DFT results

With DD-PBE0 on HSE06 geometries, we obtain for a gold interstitial defect (Au<sub>i</sub>) in α-gallium mononitride (charge +2, spin 1/2, about Cs symmetry, nucleus: Ga with 4 N at 1.88 to 2.22 Å, 1 Au at 2.33 Å and 3 Ga at 2.57 to 2.73 Å, part of the defect, 3.54 Å from the atom with the most spin) (remark: the isotropic part lacks core polarization) an isotropic ⁶⁹Ga hyperfine coupling a of -4.40 MHz and an axial ⁶⁹Ga hyperfine coupling b (A∥ = a + 2b) of -1.08 MHz.